Simulation summary

Crystal & Symmetry & System & Functional & Remark & Result \\
\hline
amorphous oxide with a metal composition of In:Ga:Zn = 2:3:1 & - & Ga atom (bonded to 5 O; 3.93 Å from the defect) (the higher in coupling of 2 such) at an O vacancy holding one H (charge +1; as H on metal; the missing O was bonded to 2 Ga and 1 Zn; nearest metals Ga at 1.7 Å, Ga at 1.7 Å, Zn at 2.6 Å, Ga at 3.5 Å and Zn at 3.5 Å) & LAK on r²SCAN geometries & such values missed their lab check; a learned potential made the glass; includes a lasting rearrangement of the glass & ⁷¹Ga quadrupolar coupling constant C_Q -7.6 MHz \\
zinc blende Al0.67Sc0.33N with Zn on 4.17% of the cation sites and Si on 4.17% of the cation sites & - & stress-free, one quasi-random Al28Sc16Si2Zn2N48 cell & PBEsol & not checked against measurements & lattice parameter a 4.530 Å \\
the reaction Si2Cl6* → 2 SiCl3* on Co/Si-terminated CoSi(100) precovered with 1.3 iPr-amd per nm² & - & 1.56 nm² cell, iPr-amd: N,N'-diisopropylacetamidinate & harmonic transition-state theory on RPBE//rev-vdW-DF2 & only an estimate, as no saddle converged; may be too fast, as any rise to the separated fragments isn't counted & decadic logarithm of the reactive sticking coefficient at 300 °C in the absence of blocking by the layer -28.4 \\
unsupported (100) nanosheet comprising 8 cationic layers of t-Hf$_{0.5}$Zr$_{0.5}$O$_2$ (P42/nmc) & - & indices based on a 3.6 × 3.6 × 5.2 Å unit cell, alternating Hf/Zr layers, 3 substitution(s) of 2 F for one O per 37 Å² on each side & r²SCAN on r²SCAN+rVV10 geometries & not checked against measurements; the bare film is only metastable; it may have no barrier to the lower form; only metastable & energy of the exchange reaction between the bare film and HF, evolving H$_2$O, per O replaced by 2 F (negative if exothermic) -2.024 eV \\
gas-phase ligand exchange Mo((CH3)3CN)2Cl2 + SiH3N(CH3)2 → Mo((CH3)3CN)2(N(CH3)2)Cl + SiH3Cl & - & - & PBE0-D3(BJ)//ωB97X-D3(BJ) & not checked against measurements & heat of reaction ΔH at 298 K 3.7 kJ/mol \\
6-cation-layer CeO$_2$(100) slab (fluorite, Fm-3m) in vacuum & - & 1 substitutional (NH)_O per 29 Å² of each surface & r²SCAN+rVV10 & not checked against measurements; sensitive to the arrangement of H & vacuum-level difference ΔE$_{vac}$ between the two sides (absolute value) 0.00 eV; ΔIP vs. bare film (bulk VBM reference, mean of both surfaces) -0.71 eV \\
monoclinic HfO$_2$ & - & Si$_{\mathrm{Hf}}$–La$_{\mathrm{Hf}}$ center, charge 0, spin 1/2, about C1 symmetry, nucleus: La with 7 O at 2.22 to 2.60 Å, part of the defect, 4.41 Å from the atom with the most spin & PBEsol on HSE06 geometries & a lower, rearranged state exists & Voronoi spin population of the atom 0.008 electrons \\
Mo & Im-3m & adsorbed Br* on the (110) facet, bulk-terminated stepped (5 4 -1) surface, step edge along [1-11], terrace width 11.5 Å, one Br per 8.1 Å of step length, step site coordinated to 2 Mo on the terrace and 1 Mo at the step edge & PBEsol & - & z − z(unrelaxed step edge) 2.00 Å; lateral distance from the unrelaxed step edge (positive towards the lower terrace) -1.65 Å; shortest Br-Mo interatomic distance 2.63 Å \\
splitting of surface-bound NiCl$_2$ into surface-bound NiCl and Cl on the Al/Ni-terminated (110) face of NiAl already carrying 12.8 adsorbed aluminum atoms per square nanometer & - & A = 0.94 nm² & r²SCAN+rVV10//rev-vdW-DF2 & this method puts whole depositions too far uphill; it may split as it lands; the surface itself rearranges & reaction energy with each species adsorbed separately 0.23 eV \\
a-InGaZnO$_4$ & - & reaction Ga-O + CH3OH → Ga-OCH3 + H-O of one molecule with one Ga-O bond, lowest obtained in a survey of bonds of the same type & PBE0-D3(BJ) on r²SCAN+rVV10 geometries & barely checked against measurements; a learned potential made the glass; probably about 0.2 eV too low, to judge by coupled cluster on molecules; the search is unsure in glasses with a metal; the molecule may have easier ways to react & E$_{TS}$ (vs. free gas + empty glass) 0.73 eV \\
formation of Al(OH)$_2$(NH$_2$)(H$_2$O) and AlFCl(OH)(H$_2$O) from HCl and Al(OH)$_2$(NHAlF(OH)(H$_2$O))(H$_2$O) in aqueous solution & - & purely implicit solvation in pure water, undissociated molecules at 1 M & ωB97M-V/C-PCM//B3LYP-D4 & checked against only a few measurements & free energy of reaction ΔG$_r$ (T = 25 °C) -57.5 kJ/mol \\
the aqueous cleavage of the Si-Br bond of Si(SiH3)3-Br (a cluster model of silicon after a halogen's etch) by water (helped by H3PO4) & - & 3 further explicit waters, etchant at 1 mol/L, associative path & r²SCAN-D4/SMD//B3LYP-D4 & this method missed its lab check; no saddle was found, so a constrained structure stands in for it & Gibbs free energy of the first transition state (Si-O bond formation) relative to the separated reactants at 25 °C 36.8 kJ/mol \\